{"compound": "GeBiSbTe₄", "space_group": "R3m, No. 160", "method": "rev-vdW-DF2", "remark": "doubtful", "m_e* [m₀]": 0.14}
{"compound": "cesium nickel chloride", "space_group": "P6₃/mmc, No. 194", "system": "Cu_{Ni} center, 12.5% Cu doping", "method": "PBEsol", "largest atomic spin magnetic moment [μB]": 1.451}
{"compound": "BiSbSeTe2", "space_group": "P-1", "system": "neutral Sb interstitial, 30-atom cell, from the pure elements", "method": "rev-vdW-DF2", "defect formation enthalpy ΔH_f [eV]": 2.0}
{"compound": "ordered Mg₀.₂₅Zn₀.₇₅F₂", "space_group": "Immm, No. 71", "system": "Va_{F} (q = 0) center (site 2 of 3), supercell size: 36 atoms, reference: pure elements", "method": "PBEsol", "defect formation enthalpy ΔH_f [eV]": 5.3}
{"compound": "silver", "method": "AM05", "calculated E_gap [eV]": 0.0, "observed": "band gap = 0 eV (a metal, no gap)"}
{"compound": "(112̄0) ordered Hg₀.₅Zn₀.₅Se₀.₅Te₀.₅ surface", "space_group": "P3m1, No. 156", "system": "6.5-Å-thick slab", "method": "HSE06+D3(BJ)", "ionisation energy [eV]": 6.0}
{"compound": "Fe₄Ni", "space_group": "C2/m, No. 12", "method": "revPBE", "magnetic moment [Bohr magnetons per atom]": 2.1, "observed": "Fe0.8Ni0.2 (alloy): saturation moment per atom = 2.22 μB"}
{"compound": "chalcopyrite BeSnP₂", "method": "HSE06@PBE", "calculated E_gap [eV]": 1.5}
{"compound": "MgSnGeO₅", "space_group": "Amm2, No. 38", "method": "r²SCAN", "V/N [Å3/atom]": 12}
{"compound": "(110) tungsten surface", "system": "8.9-Å-thick slab", "method": "spline MEAM (force field)", "surface formation energy [J m⁻²]": 2.9, "observed": "W (Im-3m): mean surface energy = 2.9 J/m² (crystal-vapour)"}
{"compound": "ZrSiSe", "space_group": "P4/nmm", "system": "(100) surface, 7.2 Å film", "method": "PBEsol", "surface formation energy [J m⁻²]": 1.7}
{"compound": "Zn₃S₂Se", "space_group": "P3m1, No. 156", "system": "I_{Se} center (site 1 of 2), 1/8 substitution", "method": "LDA", "remark": "doubtful: it includes the strain energy of another functional's geometry", "energy of substitution [eV]": 2.0}
{"compound": "(010) TaNb₂N₃ surface", "space_group": "Amm2, No. 38", "system": "5.9-Å-thick slab", "method": "PBE", "surface formation energy [J m⁻²]": 2.9}
{"compound": "Ge₅Si₂C₃", "space_group": "R3m, No. 160", "method": "PBE", "density of states N(E) averaged over approximately E_F ± 0.2 eV [states/eV per atom]": 0.184}
{"compound": "RuCu₂Al₃", "space_group": "Pmma, No. 51", "system": "Fe_{Al} center (next to 6 Al, 4 Cu and 4 Ru), 1/12 substitution", "method": "PBEsol", "unit-cell parameter a [Å]": 5.745, "cell parameter along the b axis [Å]": 3.008, "unit-cell edge length c [Å]": 8.943, "mean dopant–neighbour distance over the 14 closest atoms [Å]": 2.708, "per-atom volume change ΔV/V_0 [%]": -0.507}
{"compound": "TiCoSi", "space_group": "P6̄2m, No. 189", "method": "BLYP", "density of states N(E) averaged over approximately E_F ± 0.4 eV [states/eV per atom]": 0.803}
{"compound": "LiAgBiNbO₆", "space_group": "R3, No. 146", "method": "r²SCAN", "remark": "doubtful: it includes the strain energy of another functional's geometry", "formation energy from the elements [eV per atom]": -1.6}
{"compound": "GeAsSe", "space_group": "Pnna, No. 52", "system": "two-dimensional structure, 1L", "method": "PBE+D3(BJ)", "ionisation energy [eV]": 5.6}
{"compound": "SnGeSi2O8", "space_group": "C2/m", "system": "neutral Si vacancy, 36-atom cell", "method": "WC", "remark": "doubtful: the moment doesn't fit the electron count, so bands are partly filled on this k-mesh", "net spin magnetic moment per cell [μB]": 3.884, "largest atomic spin magnetic moment [μB]": 0.587}
{"compound": "InSnPBr", "space_group": "R3m, No. 160", "system": "Sn_{P} (q = 0) center, cell size N_atoms = 28", "method": "PBEsol", "average outward relaxation of the first-neighbor shell around the defect [Å]": 0.164, "maximum displacement of a host atom from its unrelaxed position [Å]": 0.305}
{"compound": "low quartz (silica)", "method": "MS2", "remark": "doubtful: it includes the strain energy of another functional's geometry", "formation energy from the elements [eV per atom]": -2.9, "observed": "formation enthalpy = -910.94 kJ/mol (alpha quartz)"}
{"compound": "manganese selenide", "system": "film, in (001) orientation,, about 8 Å thick, with nickel in place of the outermost manganese", "method": "PBE", "density of states N(E) averaged over approximately E_F ± 0.2 eV [states/eV per atom]": 0.714, "spin polarisation of the electronic states near the Fermi level [%]": 5.23, "largest atomic spin magnetic moment [μB]": 4.098}
{"compound": "ordered SnS₀.₅Te₀.₂₅Se₀.₂₅", "system": "two-dimensional structure", "method": "r²SCAN", "ionisation energy [eV]": 4.2}
{"compound": "SrAl2Si2", "space_group": "P-3m1", "method": "PBEsol", "density of states N(E) averaged over approximately E_F ± 0.2 eV [states/eV per atom]": 0.149}